Relaxed structures from a DFT study of an adlayer of N(CH3)2 on Si-terminated tetragonal MoSi2(112)

They can include metastable forms and reference structures, such as a clean host or a free molecule. Learned potentials proposed many of the starting structures, and made any amorphous part.

A slab (Mo24Si60), relaxed in rev-vdW-DF2 with the first 48 atoms held:
84
Lattice="12.8556 0 0 -3.222 9.6417 0 0 0 25" pbc="T T F"
Si 3.178 3.18 6
Si 9.606 3.18 6
Si -0.039 6.394 6
Si 6.389 6.394 6
Si 3.172 9.608 6
Si 9.6 9.608 6
Si 5.609 2.397 6.673
Si 12.036 2.397 6.673
Si 2.392 5.611 6.673
Si 8.82 5.611 6.673
Si -0.825 8.825 6.673
Si 5.603 8.825 6.673
Mo 1.581 1.583 7.321
Mo 8.009 1.583 7.321
Mo 4.793 4.797 7.321
Mo 11.22 4.797 7.321
Mo 1.576 8.011 7.321
Mo 8.004 8.011 7.321
Si 3.982 0.769 7.968
Si 10.41 0.769 7.968
Si 0.765 3.983 7.968
Si 7.193 3.983 7.968
Si 3.977 7.197 7.968
Si 10.404 7.197 7.968
Si 3.196 3.199 8.641
Si 9.624 3.199 8.641
Si -0.02 6.413 8.641
Si 6.407 6.413 8.641
Si 3.191 9.627 8.641
Si 9.619 9.627 8.641
Mo 5.597 2.385 9.289
Mo 12.024 2.385 9.289
Mo 2.38 5.599 9.289
Mo 8.808 5.599 9.289
Mo -0.836 8.813 9.289
Mo 5.591 8.813 9.289
Si 1.57 1.571 9.937
Si 7.997 1.571 9.937
Si 4.781 4.785 9.937
Si 11.209 4.785 9.937
Si 1.564 7.999 9.937
Si 7.992 7.999 9.937
Si 4 0.787 10.609
Si 10.428 0.787 10.609
Si 0.784 4.001 10.609
Si 7.212 4.001 10.609
Si 3.995 7.215 10.609
Si 10.423 7.215 10.609
Mo 3.189 3.189 11.262
Mo 9.617 3.19 11.262
Mo -0.028 6.403 11.261
Mo 6.4 6.403 11.262
Mo 3.184 9.617 11.262
Mo 9.611 9.617 11.262
Si 5.609 2.404 11.85
Si 12.037 2.403 11.85
Si 2.392 5.617 11.85
Si 8.82 5.617 11.85
Si -0.824 8.831 11.85
Si 5.604 8.831 11.85
Si 1.591 1.572 12.733
Si 8.019 1.572 12.731
Si 4.803 4.786 12.732
Si 11.23 4.786 12.732
Si 1.586 8 12.732
Si 8.014 8 12.732
Mo 4.025 0.808 13.166
Mo 10.452 0.808 13.166
Mo 0.808 4.022 13.166
Mo 7.236 4.022 13.166
Mo -2.408 7.236 13.167
Mo 4.019 7.236 13.166
Si 3.221 3.155 13.859
Si 9.649 3.155 13.859
Si 0.005 6.369 13.858
Si 6.433 6.369 13.859
Si 3.216 9.583 13.858
Si 9.643 9.583 13.859
Si -0.618 2.312 14.328
Si 5.812 2.311 14.327
Si 2.594 5.525 14.327
Si 9.021 5.527 14.328
Si -0.622 8.738 14.328
Si 5.805 8.74 14.327
